DFT results

[PET-OMat-S (machine-learned potential)] Rb2CuBi in Cmcm: lowest optical phonon at the zone centre (negative if imaginary) = 22.40 cm⁻¹
[DFT (PBEsol)] LiCa2AgBr6 in R3, on the lattice of LiCa2AgCl6: lowest optical phonon at the zone centre (negative if imaginary) = 41.43 cm⁻¹, mean electronic relative permittivity = 4.154, long-wavelength refractive index (mean over directions) = 2.038, birefringence (extraordinary less ordinary index) = 0.001
[DFT (PBEsol)] KCuO in I4/mmm: lowest optical phonon at the zone centre (negative if imaginary) = 59.12 cm⁻¹, mean lattice thermal conductivity at 300 K = 2.397 W/(m K), lattice thermal conductivity across the c axis at 300 K = 2.362 W/(m K), lattice thermal conductivity along the c axis at 300 K = 2.467 W/(m K), mean lattice thermal conductivity at 300 K with a single isotope of each element = 2.408 W/(m K)
[PET-OMat-S (machine-learned potential)] NbMoSi2 in Imm2: lowest optical phonon at the zone centre (negative if imaginary) = 153.7 cm⁻¹
[DFT (PBEsol)] Cs2H2FCl3 in Fmm2, -2.4% uniaxial strain along [100]: lowest optical phonon at the zone centre (negative if imaginary) = 12.18 cm⁻¹, mean electronic relative permittivity = 2.466, long-wavelength refractive index (mean over directions) = 1.570
[PET-OMat-S+D3(BJ) (machine-learned potential)] BAlAs2 in Pmm2, +1.5% biaxial strain in the (001) plane: lowest optical phonon at the zone centre (negative if imaginary) = 60.63 cm⁻¹
[BLYP] HfSeH2 in R3m, -2.25% biaxial strain in the (0001) plane: lowest optical phonon at the zone centre (negative if imaginary) = 162.1 cm⁻¹
[r²SCAN+D3(BJ)] vanadium disulfide in P6_3/mmc: lowest optical phonon at the zone centre (negative if imaginary) = 27.42 cm⁻¹
[DFT (PBEsol)] CaLa2Se3 in P-3m1: lowest optical phonon at the zone centre (negative if imaginary) = 87.03 cm⁻¹, resistivity from phonons at 300 K (in the basal plane) = 25.30 μΩ cm, resistivity from phonons at 300 K (along c) = 77.80 μΩ cm, electron-phonon coupling constant λ = 0.287, electrons' mean free path at 300 K = 7.447 nm
[r²SCAN+D3(BJ)] Sn2S3Se in P-1: lowest optical phonon at the zone centre (negative if imaginary) = 69.30 cm⁻¹
[DFT (PBEsol)] Ga3AlBAs5 in Imm2: lowest optical phonon at the zone centre (negative if imaginary) = 59.59 cm⁻¹, mean lattice thermal conductivity at 300 K = 20.54 W/(m K), mean lattice thermal conductivity at 300 K with a single isotope of each element = 20.84 W/(m K)
[DFT (r2SCAN)] Zr2TiCu in P4/mmm: lowest optical phonon at the zone centre (negative if imaginary) = 112.4 cm⁻¹